Calculated properties

compound & method & density [g/cm³] & energy relative to competing phases [meV per atom] & cohesive energy per atom [eV per atom] & density of states at the Fermi level [per eV per atom] & observed \\
\hline
NiAs-type PdSb & r²SCAN & 9.19 & -33 & 3.75 & 0.41 & density 9.37 g/cm³ (sudburyite, directly measured) \\